How well do first-principles methods describe Hf5CuSb3 (P63/mcm)?

### Lattice constant c
| source | value | notes |
|---|---|---|
| r2SCAN meta-GGA | 5.723 Å | calculated |
| measured | 5.724 Å | Hf5Sn3Cu type |

### Lattice constant a
| source | value | notes |
|---|---|---|
| r2SCAN meta-GGA | 8.532 Å | calculated |
| measured | 8.476 Å | Hf5Sn3Cu type |